YScO3 (space group P3m1), (11-20) surface, 5.3 Å film by MACE-MPA-0 (machine-learned potential) => surface energy σ 1.32 J/m2
Al$_2$AsBi(11$\bar{2}$0) slab (space group R3m), slab thickness = 8.6 Å by DFT (PBEsol) => surface energy σ 0.53 J/m2
cristobalite-like GeSe2 (space group I-42d), (110) surface, 8.2 Å film by optB86b-vdW (remark: doubtful: it includes the strain energy of another functional's geometry) => surface energy σ 0.63 J/m2
bcc iron(110) slab (space group Im$\bar{3}$m), slab thickness = 17.7 Å by SevenNet-l3i5 (machine-learned potential) => surface energy σ 1.51 J/m2; vs measured: Fe (Im-3m): mean surface energy = 2.1 J/m² (generally measured just below the melting point)
ordered Ta$_{0.5}$Nb$_{0.5}$C(11$\bar{2}$0) slab (space group R$\bar{3}$m), slab thickness = 9.5 Å by optB86b-vdW (remark: doubtful: it includes the strain energy of another functional's geometry) => surface energy σ 3.50 J/m2
bcc lithium(110) slab, slab thickness = 7.3 Å by r2SCAN meta-GGA => surface energy σ 0.51 J/m2
Ga2AlAsSb2 (space group Imm2), (010) surface, 6.4 Å film by PBE+D3(BJ) (remark: doubtful: it includes the strain energy of another functional's geometry) => surface energy σ 0.74 J/m2
rock-salt cadmium selenide(001) slab, slab thickness = 17.2 Å by DFT (PBE) => surface energy σ 0.21 J/m2
ordered NiGe$_{0.5}$Si$_{0.5}$(010) slab (space group Pmn2$_1$), slab thickness = 5.4 Å by DFT (PBE) => surface energy σ 1.60 J/m2
indium bismuthide(100) slab (space group P4/nmm), slab thickness = 7.3 Å by DFT (PBE) (remark: doubtful: it includes the strain energy of another functional's geometry) => surface energy σ 0.32 J/m2
antifluorite potassium sulfide(111) slab, slab thickness = 4.2 Å by DFT-LDA (remark: doubtful: it includes the strain energy of another functional's geometry) => surface energy σ 0.25 J/m2
CoFe$_2$Mn(11$\bar{2}$0) slab (space group P3m1), slab thickness = 7.3 Å by MEAM (force field) => surface energy σ 2.09 J/m2
MnLaSi$_2$(001) slab (space group Cmcm), slab thickness = 8.0 Å by DFT (PBEsol) => surface energy σ 1.57 J/m2
Al$_2$CuCo(110) slab (space group P4/mmm), slab thickness = 8.0 Å by DFT (PBEsol) => surface energy σ 1.79 J/m2
MgCaO$_4$(001) slab (space group P2$_1$/c), slab thickness = 7.8 Å by DFT (PBEsol) => surface energy σ 0.70 J/m2
B20 manganese monosilicide(001) slab (space group P2$_1$3), slab thickness = 4.5 Å by PET-OMat-S (machine-learned potential) => surface energy σ 2.03 J/m2